First-principles data

At the DFT-r2SCAN level, ordered Cs<sub>0.25</sub>Rb<sub>0.25</sub>Li<sub>0.5</sub>Cl (space group Amm2) shows an electron band mass of 0.45 m0. According to AM05, ordered PtGeTe<sub>0.5</sub>S<sub>0.5</sub> (space group P2<sub>1</sub>) has a computed bandgap of 0.2 eV. At the PET-OMAD-S (machine-learned potential) level, Cu<sub>2</sub>MgAu (space group P4/mmm) shows a G<sub>Hill</sub> of 48.37 GPa, an aggregate Young's modulus Y (VRH) of 127.8 GPa, a single-crystal elastic constant C11 of 161.8 GPa, a single-crystal elastic constant C12 of 101.1 GPa, a single-crystal elastic constant C13 of 98.05 GPa and a single-crystal elastic constant C33 of 152.2 GPa. At the AFQMC level, RbCsHOF (space group Cm) shows an E<sub>coh</sub> per atom of 3.463 eV per atom. At the DFT-PBEsol level, HfGeAs (space group P4/nmm) shows an incompressibility of 125 GPa. According to LAK, B27 TiSi (biaxially strained by -1% in the (001) plane) has a density of states within about 0.2 eV of the Fermi energy of 0.268 states/eV per atom. At the DFT-HSE06 level, Ga<sub>2</sub>Al<sub>2</sub>N<sub>2</sub>PAs (space group Fmm2) shows a computed bandgap of 0.0 eV. At the optB88-vdW level, ZrS (space group P4/nmm) shows a density of states within about 0.2 eV of the Fermi energy of 0.633 states/eV per atom and an average band velocity magnitude at E<sub>F</sub> of 5.148 10⁵ m/s. At the DFT-PBEsol level, AgBaSi<sub>3</sub> (space group I4mm) shows an incompressibility of 78 GPa. At the DFT-r2SCAN level, Mn<sub>3</sub>HgSeTe<sub>3</sub> (space group P3m1) (remark: not the ground state) shows an E<sub>f</sub> of -0.5 eV per atom. At the DFT-r2SCAN level, NiCaSi<sub>3</sub> (space group I4mm) shows a bulk resistivity × MFP, c direction of 20.52 10⁻¹⁶ Ω m². At the r2SCAN+D3(BJ) level, CdSr<sub>2</sub>I<sub>6</sub> (space group P-31m) (pressurized to 4.5 GPa) shows a computed lowest direct bandgap of 2.535 eV. According to rVV10, SiSe<sub>2</sub>F<sub>5</sub> (space group C2/m) (+2.25% shear, axes [100] and [010]) (remark: without LO-TO splitting) has a highest-frequency Γ mode without LO–TO splitting of 780 cm⁻¹. At the DFT-r2SCAN level, In<sub>2</sub>AlCo<sub>4</sub>Ge (space group Pmmm) ((001) plane strained biaxially by +4.5%, remaining dimensions unchanged) (remark: without LO-TO splitting) shows a highest-frequency Γ mode without LO–TO splitting of 248 cm⁻¹. According to PET-MAD-S 1.6 (machine-learned potential), BaPt4Cd (space group F-43m) (-1% biaxial strain in the (001) plane) (remark: without LO-TO splitting) has a highest-frequency Γ mode without LO–TO splitting of 201 cm⁻¹. According to DFT (LDA), 2H-SnS<sub>2</sub> has a mean atomic volume of 22 Å^3/atom. According to DFT-r2SCAN, CuTi<sub>3</sub> (space group P4/mmm) has a min. optical phonon freq. at Γ (imag. as negative) of 145.1 cm⁻¹. According to TASK, Rb2PdSSe (space group Imm2) (remark: doubtful) has a reciprocal of the direction-averaged inverse hole effective mass of 1.345 m0. According to PET-MAD-S 1.6 (machine-learned potential), ordered CsAuZnTe<sub>0.5</sub>Se<sub>1.5</sub> (space group Cm) has an E<sub>f</sub> of -0.8 eV per atom. According to PET-OMat-S (machine-learned potential), Zn<sub>2</sub>Rh<sub>2</sub>CaB (space group P4/mmm) has a single-crystal elastic constant C44 of 38.66 GPa, an isotropic Poisson ratio (VRH) of 0.270, a longitudinal wave speed c<sub>L</sub> in a polycrystal of 5.332 km/s, an aggregate shear-wave velocity V<sub>S</sub> of 2.993 km/s and a Debye characteristic temperature from elastic data of 391.7 K. At the r2SCAN+SOC level, TaAuPtPd (space group I-4m2) shows an E<sub>f</sub> of -0.4 eV per atom. According to DFT-r2SCAN, Hg<sub>2</sub>CdS<sub>2</sub>Se (space group Cmc2<sub>1</sub>) has a min. optical phonon freq. at Γ (imag. as negative) of 23.04 cm⁻¹. According to DFT-PBEsol, BaCaAg2P2 (space group P-3m1) has an E<sub>f</sub> of -0.8 eV per atom. At the DFT-PBEsol level, GaZn<sub>2</sub>AgTe<sub>4</sub> (space group I-42m) shows a reciprocal of the direction-averaged inverse hole effective mass of 0.166 m0, a G<sub>Hill</sub> of 21.11 GPa, an aggregate Young's modulus Y (VRH) of 55.48 GPa, a single-crystal elastic constant C11 of 68.33 GPa and a single-crystal elastic constant C12 of 40.71 GPa.